Computed values

Formula, Symmetry, Theory, Remark, Energy of mixing from BaHfAu2Ga2 and BaZrAu2Ga2 in the P-6m2 structure [meV/atom]
Ba2HfZrAu4Ga4, Imm2, optB88-vdW, doubtful: it includes the strain energy of another functional's geometry, 0.127